Calculated properties

Compound & Symmetry & System & Functional & Cell volume per atom [Å³/atom] \\
\hline
FeCoPdNi & Pmmm & -1% uniaxial strain along [100] & EAM (force field) & 12 \\
PbSn2O3 & P4/nmm & - & DFT (LDA) & 18 \\
NbTa2 & P-3m1 & - & DFT-PBEsol & 18 \\
Na3Li2F5 & R-3m & - & revPBE+D3(BJ) & 11 \\